Q: What does HSE06 give for Co4Al3Sn [P4/mmm]?
A: The average DOS within approximately ±0.2 eV of the Fermi level is 0.206 states/eV per atom, the Voigt–Reuss–Hill shear modulus is 85.85 GPa, the Young's modulus (Voigt–Reuss–Hill average) is 224.3 GPa, the elastic modulus C11 is 381.3 GPa, the elastic modulus C12 is 89.43 GPa and the elastic modulus C13 is 116.8 GPa.

Task: estimate the BEEF-vdW result for L10 titanium monoaluminide (-1% uniaxial strain along [001]).
Answer: average DOS within approximately ±0.2 eV of the Fermi level 0.925 states/eV per atom, Fermi velocity averaged over the Fermi surface 3.582 10⁵ m/s, strain energy 0.630 meV per atom and σ_uniaxial (tensile > 0) -1.148 GPa

Task: estimate the PBEsol+SOC result for LaIr3Pt2 [P6/mmm].
Answer: average DOS within approximately ±0.2 eV of the Fermi level 0.854 states/eV per atom

Task: estimate the AM05 result for AgAs3O6 [P2/m].
Answer: average DOS within approximately ±0.2 eV of the Fermi level 0.331 states/eV per atom

Task: estimate the PBEsol result for Sc3ZnAl3Ge2 [P-62m].
Answer: average DOS within approximately ±0.2 eV of the Fermi level 0.504 states/eV per atom, Voigt–Reuss–Hill shear modulus 59.75 GPa, Young's modulus (Voigt–Reuss–Hill average) 148.2 GPa, elastic modulus C11 167.9 GPa, elastic modulus C12 61.87 GPa and elastic modulus C13 58.57 GPa

Q: What does LDA give for VMoSi3Ge [Cm] (+3% biaxial strain in the (100) plane)?
A: The average DOS within approximately ±0.2 eV of the Fermi level is 0.363 states/eV per atom, the strain energy is 29.62 meV per atom and the mean in-plane stress σ∥ (positive = tensile) is 11.46 GPa.

Task: estimate the r²SCAN result for gold monofluoride [I4/mmm].
Answer: average DOS within approximately ±0.2 eV of the Fermi level 0.983 states/eV per atom and Fermi velocity averaged over the Fermi surface 1.863 10⁵ m/s

Q: What does HSE12 give for C15 TiCo2 [Fd-3m] (+2% biaxial strain in the (110) plane)?
A: The average DOS within approximately ±0.2 eV of the Fermi level is 0.655 states/eV per atom, the strain energy is 0.400 meV per atom and the mean in-plane stress σ∥ (positive = tensile) is 5.471 GPa.

Task: estimate the LDA result for TiMoSe2Te2 [P-6m2].
Answer: average DOS within approximately ±0.2 eV of the Fermi level 0.439 states/eV per atom

Q: What does r2SCAN+SOC give for Sc2HfTe4 [Cmmm] (+1% biaxial strain in the (001) plane)?
A: The average DOS within approximately ±0.2 eV of the Fermi level is 0.614 states/eV per atom.

Task: estimate the HSE06 result for LaPtNiZn [R3m].
Answer: average DOS within approximately ±0.2 eV of the Fermi level 0.373 states/eV per atom and Fermi velocity averaged over the Fermi surface 5.417 10⁵ m/s

Task: estimate the LAK result for TiV3 [Cmcm].
Answer: average DOS within approximately ±0.2 eV of the Fermi level 1.486 states/eV per atom

Q: What does PBEsol give for SrAl2SiSn [P3m1]?
A: The average DOS within approximately ±0.2 eV of the Fermi level is 0.219 states/eV per atom, the Voigt–Reuss–Hill shear modulus is 20.43 GPa, the Young's modulus (Voigt–Reuss–Hill average) is 54.23 GPa, the elastic modulus C11 is 91.17 GPa, the elastic modulus C12 is 45.14 GPa and the elastic modulus C13 is 29.51 GPa.

Q: What does BEEF-vdW give for Nb2Ag [I4/mcm] (on the lattice of Nb2Pd) (remark: doubtful: the average over energy may be far from the value at the Fermi level itself, and can even change the other way)?
A: The average DOS within approximately ±0.2 eV of the Fermi level is 1.212 states/eV per atom.

Q: What does r²SCAN give for Sr2Li2SiGe [P4mm]?
A: The average DOS within approximately ±0.2 eV of the Fermi level is 0.605 states/eV per atom.

Task: estimate the LDA+SOC result for Zr2PdSb3 [P-4m2] (+3% biaxial strain in the (001) plane).
Answer: average DOS within approximately ±0.2 eV of the Fermi level 0.557 states/eV per atom

Task: estimate the PBEsol result for NiAu4Ag [P4/mmm].
Answer: average DOS within approximately ±0.2 eV of the Fermi level 0.463 states/eV per atom, Voigt–Reuss–Hill shear modulus 34.33 GPa, Young's modulus (Voigt–Reuss–Hill average) 96.46 GPa, elastic modulus C11 203.9 GPa, elastic modulus C12 143.8 GPa and elastic modulus C13 159.7 GPa

Q: What does SCAN give for LaAuIn5 [P4/mmm]?
A: The average DOS within approximately ±0.2 eV of the Fermi level is 0.379 states/eV per atom.

Task: estimate the HSE06+D3(BJ) result for 1T-titanium(IV) selenide [P-3m1] (+4.5% shear strain between [1-100] and [0001]).
Answer: average DOS within approximately ±0.2 eV of the Fermi level 0.101 states/eV per atom

Q: What does rVV10 give for ZrPt2S2Te4 [P3m1] (at 1 GPa)?
A: The average DOS within approximately ±0.2 eV of the Fermi level is 0.467 states/eV per atom.

Task: estimate the vdW-DF2 result for Sr2AuAl [R3m].
Answer: average DOS within approximately ±0.2 eV of the Fermi level 0.903 states/eV per atom and Fermi velocity averaged over the Fermi surface 3.402 10⁵ m/s

Q: What does HSE06 give for Sc6Sn2C [Fm-3m]?
A: The average DOS within approximately ±0.2 eV of the Fermi level is 0.816 states/eV per atom.

Q: What does AM05 give for Mo3Cu [P2/m]?
A: The average DOS within approximately ±0.2 eV of the Fermi level is 0.788 states/eV per atom and the Fermi velocity averaged over the Fermi surface is 3.989 10⁵ m/s.

Task: estimate the LDA result for Sc4SnO2Se [P-6m2].
Answer: average DOS within approximately ±0.2 eV of the Fermi level 0.385 states/eV per atom

Q: What does PBEsol give for D022 TaPd3 (+3.6% uniaxial strain along [100])?
A: The average DOS within approximately ±0.2 eV of the Fermi level is 0.372 states/eV per atom, the Fermi velocity averaged over the Fermi surface is 5.176 10⁵ m/s, the strain energy is 10.42 meV per atom and the σ_uniaxial (tensile > 0) is 6.242 GPa.

Q: What does MS1 give for stannous telluride [Pnma] (at 4 GPa)?
A: The average DOS within approximately ±0.2 eV of the Fermi level is 0.071 states/eV per atom.

Q: What does HSE06 give for Ga2SbSe [P4/mmm]?
A: The average DOS within approximately ±0.2 eV of the Fermi level is 0.285 states/eV per atom, the Voigt–Reuss–Hill shear modulus is 35.73 GPa, the Young's modulus (Voigt–Reuss–Hill average) is 90.72 GPa, the elastic modulus C11 is 120.6 GPa, the elastic modulus C12 is 60.46 GPa and the elastic modulus C13 is 29.58 GPa.

Q: What does PBEsol give for Y3In2Al [P4/mmm]?
A: The average DOS within approximately ±0.2 eV of the Fermi level is 0.556 states/eV per atom, the unscreened plasma energy averaged over polarisation directions is 3.307 eV, the ab-plane unscreened plasma frequency is 3.683 eV, the direction-averaged resistivity scaling figure of merit (ρ0λ) is 27.43 10⁻¹⁶ Ω m², the ρλ figure of merit for basal-plane transport is 22.27 10⁻¹⁶ Ω m² and the c-axis resistivity–mean free path product is 51.10 10⁻¹⁶ Ω m².

Task: estimate the PBEsol result for NbAuAl2 [P4/mmm] (-1% biaxial strain in the (100) plane).
Answer: average DOS within approximately ±0.2 eV of the Fermi level 0.358 states/eV per atom, Fermi velocity averaged over the Fermi surface 4.761 10⁵ m/s, strain energy 2.347 meV per atom and mean in-plane stress σ∥ (positive = tensile) -2.330 GPa

Task: estimate the r2SCAN+SOC result for vanadium(II) oxide [R-3m].
Answer: average DOS within approximately ±0.2 eV of the Fermi level 0.671 states/eV per atom and Fermi velocity averaged over the Fermi surface 4.719 10⁵ m/s

Q: What does PBEsol+D3(BJ) give for CaZn3 [Pm-3m]?
A: The average DOS within approximately ±0.2 eV of the Fermi level is 0.517 states/eV per atom and the Fermi velocity averaged over the Fermi surface is 7.711 10⁵ m/s.

Task: estimate the r²SCAN result for Zr6GaSb [Pm-3].
Answer: average DOS within approximately ±0.2 eV of the Fermi level 1.229 states/eV per atom